DFT results

Ba3RhC3N3 in P63/m, hexagonal, (0001)-oriented surface, thickness t = 11.5 Å by r²SCAN => E_vac − E_CBM 1.76 eV